{"compound": "Al4CO4", "space_group": "I-4, No. 82", "method": "HSE06", "calculated E_g^dir [eV]": 4.928}
{"compound": "CsRb2MgBr5", "space_group": "Immm, No. 71", "system": "(100)-plane biaxial strain: -0.75%", "method": "HSE06", "calculated E_g^dir [eV]": 5.007}
{"compound": "Hf3S3Se2Te", "space_group": "P3m1, No. 156", "method": "rVV10", "C33 [GPa]": 42.26, "C44 [GPa]": 10.24, "Hill-averaged Poisson ratio": 0.242}
{"compound": "YScCTe", "space_group": "P-6m2", "method": "PBEsol", "C33 [GPa]": 182.1, "C44 [GPa]": 72.25, "Hill-averaged Poisson ratio": 0.256, "longitudinal acoustic velocity (polycrystalline average) [km s⁻¹]": 5.534, "aggregate shear-wave velocity V_S [km s⁻¹]": 3.168, "Debye temperature from elastic wave velocities [K]": 388.8}
{"compound": "Ba4SeTe3", "space_group": "Cmmm, No. 65", "system": "(001)-plane biaxial strain: -0.8%", "method": "r2SCAN", "first-shell Te bond distance (max.) [Å]": 3.543, "strain along the (001) plane normal [%]": 0.591}
{"compound": "TiPtSe3Te", "space_group": "P3m1, No. 156", "method": "rVV10", "calculated band-gap energy [eV]": 0.00}
{"compound": "In2Al4N3As3", "space_group": "P3m1, No. 156", "method": "vdW-DF2", "heat of formation [eV atom⁻¹]": -0.35}
{"compound": "In2Ga2AlAs5", "space_group": "Imm2, No. 44", "method": "r2SCAN", "directionally averaged hole effective mass (harmonic mean) [mₑ]": 0.348}